Computed values

tetragonal YNbO4 in I41/a; r2SCAN meta-GGA; shortest Nb–O distance 1.87 angstrom; shortest Y–O distance 2.34 angstrom